DFT results

When Mg2SiO4 (Fd-3m) is measured, the formation enthalpy is -2133.2 kJ/mol (γ (spinel), 298 K, assessed from calorimetry and phase equilibria). We ran SCAN on ringwoodite (Mg2SiO4) and found that its formation enthalpy is -3.12 eV atom⁻¹. We ran PBEsol on RbNaSe in P4/nmm and found that its formation enthalpy is -1.08 eV atom⁻¹. We ran LAK on Al2LaCu in F-43m and found that its formation enthalpy is -0.18 eV atom⁻¹. We ran MS2 on KNaCdTe2 in I-4m2 and found that its formation enthalpy is -0.79 eV atom⁻¹.